wurtzite AlN (P63mc), As on N's site, in its lowest form at each charge | r2SCAN meta-GGA (remark: not checked against measurements) | lowest principal elastic dipole moment at charge 0 (positive sign: defect expands the lattice) 22.3 eV | second-largest principal component of the elastic dipole tensor for charge state 0 (positive if the defect expands the lattice) 23.8 eV | largest principal value of the elastic dipole tensor in charge state 0 (positive for lattice expansion) 23.8 eV